At the HSE06 level, a B dopant on a C site in ZnAuTi₄C₂ (No. 187) (on 1 of 8 sublattice sites) shows an electronic density of states near the Fermi level (within about 0.4 eV) of 0.484 states/eV per atom.

According to N12, a neutral Si-on-Au antisite (site 1 of 3) in Sr2Au4ZnSi3 (P-4m2) (30-atom cell) has an electronic density of states near the Fermi level (within about 0.4 eV) of 0.385 states/eV per atom.

According to PBEsol, a neutral Si vacancy (5-fold site) in YIrPtSi2 (P4/nmm) (40-atom cell) has an electronic density of states near the Fermi level (within about 0.4 eV) of 0.368 states/eV per atom.

According to r²SCAN+rVV10, a Co dopant on a Ni site in NiNbTe₅ (No. 11) (on 1 of 4 sublattice sites) has an electronic density of states near the Fermi level (within about 0.4 eV) of 0.356 states/eV per atom.

At the r2SCAN level, a La dopant on a Sr site in Bi₆CaSr (No. 123) (on 1 of 4 sublattice sites) (remark: doubtful) shows an electronic density of states near the Fermi level (within about 0.4 eV) of 0.544 states/eV per atom.

According to PBEsol, ZrGa2Al3 (C2/c) has an electronic density of states near the Fermi level (within about 0.4 eV) of 0.352 states/eV per atom.

According to r2SCAN, a Hf dopant on a Nb site in Nb₂Ge (No. 140) (on 1 of 16 sublattice sites) has an electronic density of states near the Fermi level (within about 0.4 eV) of 0.659 states/eV per atom.

According to PBEsol, a neutral Al-on-Ni antisite (site 1 of 2) in Al₅Ni₂PtCo₂ (No. 99) (supercell size: 40 atoms) has an electronic density of states near the Fermi level (within about 0.4 eV) of 0.452 states/eV per atom.

According to r²SCAN+D3(BJ), Au₆Ba₂SiGe (No. 99) has an electronic density of states near the Fermi level (within about 0.4 eV) of 0.399 states/eV per atom.

At the r2SCAN level, Ag₃Ti₃S₈ (No. 166) shows an electronic density of states near the Fermi level (within about 0.4 eV) of 0.313 states/eV per atom, an elastic stiffness constant C11 of 116.1 GPa, an elastic stiffness constant C12 of 54.82 GPa, an elastic stiffness constant C13 of 60.28 GPa, an elastic stiffness constant C33 of 120.3 GPa and an elastic stiffness constant C44 of -28.34 GPa.

At the r²SCAN+SOC level, a neutral N vacancy (site 5 of 6) in Ti₄ZrHfN₆ (No. 156) (supercell size: 48 atoms) shows an electronic density of states near the Fermi level (within about 0.4 eV) of 0.388 states/eV per atom.

At the PBEsol level, Mo substituting for V (8-fold site) in V3Ru5 (Pbam) (1 in 12) shows an electronic density of states near the Fermi level (within about 0.4 eV) of 0.629 states/eV per atom.

At the r2SCAN level, a neutral Pt-on-Zr antisite in Zr4PtSi (P4/mcc) (24-atom cell) shows an electronic density of states near the Fermi level (within about 0.4 eV) of 0.839 states/eV per atom.

According to r²SCAN+rVV10, Al₂Mg₆Sr (No. 123) has an electronic density of states near the Fermi level (within about 0.4 eV) of 0.415 states/eV per atom.

At the r2SCAN level, Rh₂V₃ (No. 69) shows an electronic density of states near the Fermi level (within about 0.4 eV) of 1.049 states/eV per atom.

At the HSEsol level, Mo₃WTa (No. 107) shows an electronic density of states near the Fermi level (within about 0.4 eV) of 0.308 states/eV per atom.